V$_4$Cd$_2$C$_3$ (P$\bar{3}$m1, no. 164) was studied in r2SCAN, where its formation energy from the elements equals -0.43 eV/atom.